formula	space group	system	functional	result
SrLi2GeS2Se2	C2	biaxial ε_∥ = -2%, (001) plane	MS0	E_strain 5.456 meV atom⁻¹; mean biaxial stress (tension positive) -1.690 GPa
CsCuC2	P42/mmc	+1.5% strain along [110], no Poisson relaxation	PET-OMAD-S (machine-learned potential)	E_strain 1.433 meV atom⁻¹; tension-positive uniaxial stress 1.145 GPa
SrRh2As2	I4/mmm	ε_[001] = +2.4%, uniaxial	CHGNet 0.3.0 (machine-learned potential)	E_strain 1.146 meV atom⁻¹; tension-positive uniaxial stress 0.807 GPa
CaZrHf2O7	C2	biaxial ε_∥ = +2%, (001) plane	PET-MAD-S 1.6 (machine-learned potential)	E_strain 7.025 meV atom⁻¹; mean biaxial stress (tension positive) 3.553 GPa
Cd3ZnS3Te	Pm	+1% biaxial strain in the (010) plane, other dimensions held	MACE-MPA-0+D3(BJ) (machine-learned potential)	E_strain 1.895 meV atom⁻¹; mean biaxial stress (tension positive) 1.140 GPa
cubic Na3Sb	-	ε_[001] = +0.5%, uniaxial	r²SCAN	E_strain 0.002 meV atom⁻¹; tension-positive uniaxial stress 0.001 GPa
ordered Hg0.75Zn0.25Te	Pm	ε_[100] = -3.6%, uniaxial	GGA-PBEsol	E_strain 8.446 meV atom⁻¹; tension-positive uniaxial stress -2.247 GPa
rock-salt SnTe	Fm-3m	-2.25% uniaxial strain along [001], other dimensions held	GGA-PBEsol	E_strain 7.476 meV atom⁻¹; tension-positive uniaxial stress -3.584 GPa
In2AlP2As	P3m1	+1% biaxial strain in the (0001) plane	r²SCAN	E_strain 2.298 meV atom⁻¹; mean biaxial stress (tension positive) 1.490 GPa
LuCuO2	P63/mmc	-1.5% equibiaxial strain in (10-10), other strain components zero	optB88-vdW	E_strain 7.005 meV atom⁻¹; mean biaxial stress (tension positive) -5.307 GPa
K2Li2SeTe	P4mm	-2.4% uniaxial strain along [110]	mBEEF	E_strain 2.931 meV atom⁻¹; tension-positive uniaxial stress -1.395 GPa
CdZn3Se3Te	Cm	ε_[001] = -1.5%, uniaxial	GGA-PBEsol	E_strain 1.023 meV atom⁻¹; tension-positive uniaxial stress -0.862 GPa
InAl2NAs2	Imm2	biaxial ε_∥ = -1.5%, (100) plane	GGA-PBEsol	E_strain 4.840 meV atom⁻¹; mean biaxial stress (tension positive) -2.667 GPa
MgCdSTe	R3m	biaxial ε_∥ = -1%, (0001) plane	PET-OMAD-S (machine-learned potential)	E_strain 1.365 meV atom⁻¹; mean biaxial stress (tension positive) -0.782 GPa
HgB2C8N8	P-3m1	+3% equibiaxial strain in (0001), other strain components zero	rVV10	E_strain 3.987 meV atom⁻¹; mean biaxial stress (tension positive) 1.222 GPa
Ag2AlAsS4	P1	+2.4% equibiaxial strain in (001), other strain components zero	PET-MAD-S 1.6 (machine-learned potential)	E_strain 5.819 meV atom⁻¹; mean biaxial stress (tension positive) 0.911 GPa